Relaxed structures from a DFT study of a recoiling P atom in GaP (F-43m); bonded to 4 Ga, 144-atom cell at 0 K, 52° from pointing at a bonded neighbour, on a line that passes 1.8 Å from the Ga atom 4.2 Å ahead

They can include metastable forms, forms that only their symmetry keeps from distorting, and reference structures, such as a clean host or a free molecule. Many lattices were held, and may come from another functional. Learned potentials proposed many of the starting structures, and made any amorphous part.

A supercell after a recoil (72 Ga and 72 P atoms), relaxed in r2SCAN:
144
Lattice="10.9336 -8.2002 -8.2002 10.9336 -8.2002 8.2002 -10.9336 -8.2002 8.2002" pbc="T T T"
P 9.633 -9.549 -6.826
Ga 8.246 -8.18 -5.473
P 6.89 -9.559 -4.106
P 12.376 -9.528 -4.107
P 9.655 -12.236 -4.034
Ga 13.539 -11.164 -2.956
Ga 5.51 -8.194 -2.755
Ga 5.525 -13.659 -2.715
Ga 11.009 -13.664 -2.718
Ga 8.243 -10.905 -2.713
P 4.151 -15.023 -1.364
P 9.646 -15.028 -1.359
P 6.895 -12.296 -1.358
P 4.167 -9.577 -1.363
P 9.622 -9.56 -1.366
P 6.884 -6.842 -1.388
P 4.192 -4.067 -1.382
P 12.392 -12.31 -1.312
Ga 0.065 -16.381 0.006
Ga 16.486 -16.401 0.01
Ga 2.785 -13.66 0.013
Ga 8.267 -13.661 0.001
Ga 5.513 -10.968 0.018
Ga 10.988 -10.913 -0.011
Ga 2.815 -8.201 0.004
Ga 8.237 -8.218 -0.024
Ga 5.529 -5.466 -0.027
Ga 0.096 -5.431 -0.004
Ga 2.785 -2.711 -0.049
Ga 13.827 -13.631 0.084
Ga 0.189 -10.875 0.124
P 15.232 -12.143 1.213
P -1.311 -12.275 1.321
P 1.436 -15.03 1.392
P 6.91 -15.038 1.366
P 12.379 -15.024 1.358
P 17.837 -15.006 1.356
P 4.18 -12.354 1.416
P 9.645 -12.294 1.357
P 6.891 -9.595 1.35
P 12.383 -9.611 1.394
P 4.185 -6.839 1.357
P 1.445 -4.063 1.352
P 1.553 -9.548 1.489
P -1.207 -6.654 1.541
Ga 16.422 -13.59 2.643
Ga 2.857 -16.368 2.746
Ga 8.268 -16.429 2.709
Ga 13.736 -16.393 2.728
Ga 11.01 -13.667 2.723
Ga 0.039 -13.645 2.717
Ga 13.825 -11.019 2.697
Ga -2.682 -10.916 2.692
Ga 8.26 -10.949 2.724
Ga 5.531 -8.241 2.717
Ga 2.769 -5.492 2.68
Ga 0.059 -2.723 2.724
Ga 5.539 -13.751 2.805
Ga 2.867 -10.963 2.808
Ga 0.1 -8.19 2.782
Ga -2.662 -5.375 2.833
P 6.844 -17.815 3.972
P 4.17 -4.135 4.023
P 15.101 -20.491 4.107
P 12.364 -17.767 4.091
P -1.301 -15.034 4.095
P 9.62 -15.029 4.07
P 15.112 -15.008 4.064
P -4.037 -12.294 4.066
P 1.454 -12.343 4.112
P 6.91 -12.319 4.104
P 12.379 -12.296 4.085
P -1.296 -9.579 4.091
P 4.205 -9.582 4.146
P 9.624 -9.577 4.089
P 6.885 -6.88 4.062
P -4.027 -6.804 4.135
P 1.459 -6.826 4.135
P 4.264 -15.192 4.241
Ga 8.009 -19.529 5.052
Ga 11.079 -16.285 5.412
Ga -2.695 -13.673 5.438
Ga 2.871 -13.705 5.445
Ga 13.78 -13.632 5.448
Ga 11.001 -10.94 5.446
Ga 5.361 -5.659 5.404
Ga 10.997 -21.868 5.479
Ga 13.723 -19.127 5.473
Ga 0.039 -16.402 5.473
Ga 8.277 -13.676 5.471
Ga 0.059 -10.973 5.453
Ga -5.368 -10.917 5.451
Ga 5.578 -10.941 5.489
Ga 2.765 -8.265 5.486
Ga -2.643 -8.196 5.462
Ga 8.269 -8.198 5.462
Ga 5.625 -16.719 5.731
P 6.68 -20.717 6.675
P 9.624 -23.223 6.831
P 12.351 -20.474 6.846
P 1.441 -15.03 6.808
P 12.438 -14.972 6.835
P -1.318 -12.324 6.814
P 4.192 -12.31 6.832
P 9.643 -12.301 6.827
P -4.015 -9.553 6.827
P 1.402 -9.618 6.832
P 6.928 -9.568 6.849
P 12.335 -9.554 6.815
P 6.954 -15.051 6.855
P 4.078 -6.929 6.868
P 8.46 -18.675 7.048
P 10.031 -17.281 7.238
Ga 6.057 -18.545 7.544
Ga 8.206 -21.815 8.119
Ga 0.05 -13.66 8.198
Ga 5.581 -13.663 8.175
Ga -2.662 -10.94 8.186
Ga 2.819 -10.942 8.186
Ga 8.289 -10.937 8.21
Ga -5.392 -8.184 8.182
Ga 0.089 -8.198 8.195
Ga 2.612 -16.191 8.431
Ga 8.326 -16.14 8.444
P -1.295 -15.09 9.517
P -4.033 -12.32 9.534
P 1.448 -12.306 9.546
P -1.288 -9.572 9.542
P -6.806 -9.544 9.503
P 6.908 -17.654 9.601
P 4.215 -15.008 9.593
P 6.912 -12.291 9.583
P 4.167 -9.567 9.562
Ga -5.446 -10.919 10.816
Ga 0.061 -16.402 10.946
Ga -2.677 -13.746 10.857
Ga 0.079 -10.929 10.898
Ga 5.526 -10.927 10.928
Ga 5.537 -16.401 11
Ga 2.794 -13.646 10.951
P -1.239 -12.426 12.151
P 4.153 -17.776 12.312
P 1.44 -15.034 12.303
Ga 2.798 -16.408 13.669

A supercell after a recoil (72 Ga and 72 P atoms), relaxed in r2SCAN:
144
Lattice="10.9336 -8.2002 -8.2002 10.9336 -8.2002 8.2002 -10.9336 -8.2002 8.2002" pbc="T T T"
P 9.643 -9.553 -6.833
Ga 11.012 -10.91 -5.475
Ga 8.268 -8.183 -5.472
P 6.9 -9.555 -4.111
P 12.398 -9.501 -4.124
P 9.663 -12.224 -4.04
Ga 13.55 -11.136 -2.964
Ga 5.523 -8.18 -2.768
Ga 5.53 -13.656 -2.721
Ga 11.005 -13.664 -2.729
Ga 8.252 -10.9 -2.713
P 4.161 -15.019 -1.365
P 9.648 -15.02 -1.358
P 6.901 -12.292 -1.363
P 4.174 -9.556 -1.384
P 9.632 -9.549 -1.373
P 6.896 -6.838 -1.392
P 4.201 -4.061 -1.38
P 12.386 -12.293 -1.333
Ga 0.077 -16.386 0
Ga 5.549 -16.381 -0.01
Ga 16.493 -16.408 0.009
Ga 8.26 -13.664 0.007
Ga 13.79 -13.655 0.021
Ga 2.791 -13.645 0.003
Ga 5.517 -10.947 -0.002
Ga 10.983 -10.91 -0.013
Ga 2.824 -8.187 -0.007
Ga 8.246 -8.214 -0.023
Ga 5.54 -5.464 -0.029
Ga 0.1 -5.428 -0.005
Ga 2.792 -2.702 -0.046
Ga 0.186 -10.86 0.096
P 17.857 -15.013 1.347
P -1.304 -12.256 1.307
P 15.168 -12.183 1.255
P 6.896 -9.588 1.348
P 1.436 -15.022 1.366
P 6.901 -15.027 1.378
P 12.381 -15.016 1.357
P 4.184 -12.322 1.381
P 9.642 -12.291 1.354
P 12.376 -9.586 1.374
P 4.192 -6.833 1.354
P 1.453 -4.061 1.352
P 1.551 -9.536 1.464
P -1.182 -6.646 1.568
Ga 8.245 -16.428 2.731
Ga 13.748 -16.388 2.718
Ga 11.001 -13.664 2.72
Ga 0.057 -13.629 2.69
Ga 16.485 -13.602 2.661
Ga 8.253 -10.953 2.727
Ga -2.651 -10.906 2.709
Ga 13.788 -10.949 2.72
Ga 5.535 -8.234 2.717
Ga 2.777 -5.489 2.686
Ga 2.891 -16.287 2.759
Ga 5.48 -13.744 2.798
Ga 2.867 -10.954 2.783
Ga 0.12 -8.19 2.788
Ga -2.659 -5.363 2.829
P 6.827 -17.864 3.971
P 15.121 -14.989 4.049
P 4.176 -4.141 4.04
P 15.11 -20.487 4.101
P 12.373 -17.755 4.084
P -1.283 -15.021 4.082
P 9.622 -15.035 4.075
P -4.013 -12.284 4.075
P 1.448 -12.317 4.095
P 6.901 -12.329 4.093
P 12.382 -12.293 4.075
P -1.28 -9.565 4.102
P 4.209 -9.583 4.137
P 9.626 -9.578 4.082
P 6.896 -6.871 4.06
P -4.019 -6.8 4.127
P 1.472 -6.825 4.14
P 4.313 -15.182 4.233
Ga 8.048 -19.544 5.042
Ga 11.092 -16.281 5.418
Ga -2.672 -13.675 5.442
Ga 2.902 -13.712 5.359
Ga 13.793 -13.615 5.444
Ga 10.995 -10.942 5.444
Ga 5.404 -5.642 5.426
Ga 13.734 -19.118 5.46
Ga 0.06 -16.394 5.465
Ga 8.256 -13.699 5.466
Ga 0.069 -10.964 5.452
Ga -5.359 -10.916 5.457
Ga 5.582 -10.949 5.484
Ga 2.775 -8.27 5.483
Ga -2.639 -8.185 5.462
Ga 8.275 -8.199 5.456
Ga 6.244 -17.219 6.19
P 6.732 -20.709 6.717
P 12.361 -20.464 6.831
P 1.464 -15.01 6.779
P 12.449 -14.956 6.826
P -1.306 -12.317 6.816
P 4.181 -12.313 6.811
P 9.633 -12.313 6.819
P 1.408 -9.611 6.838
P 6.932 -9.567 6.842
P 12.34 -9.561 6.807
P -4.008 -9.546 6.825
P 6.954 -15.06 6.906
P 4.098 -6.931 6.858
P 8.312 -18.505 7.002
P 10.016 -17.28 7.222
Ga 5.601 -18.945 7.957
Ga 8.247 -21.836 8.13
Ga 0.071 -13.66 8.185
Ga 5.549 -13.662 8.177
Ga -2.658 -10.934 8.185
Ga 2.827 -10.946 8.177
Ga 8.291 -10.938 8.203
Ga 0.084 -8.196 8.196
Ga 2.624 -16.179 8.401
Ga 8.344 -16.12 8.484
P -1.288 -15.077 9.51
P -4.037 -12.307 9.533
P 1.456 -12.303 9.544
P -6.82 -9.523 9.504
P 6.925 -17.708 9.596
P 4.219 -15.021 9.599
P 6.91 -12.294 9.57
P -1.296 -9.563 9.553
P 4.174 -9.568 9.559
Ga -5.485 -10.924 10.809
Ga 0.056 -16.391 10.946
Ga -2.673 -13.734 10.85
Ga 2.801 -13.647 10.948
Ga 0.085 -10.922 10.895
Ga 5.538 -10.926 10.924
Ga 5.569 -16.419 10.989
P -1.208 -12.443 12.155
P 4.17 -17.766 12.319
P 1.454 -15.041 12.299
Ga 2.807 -16.404 13.675
Ga 0.09 -13.682 13.68
P -1.292 -15.035 15.023
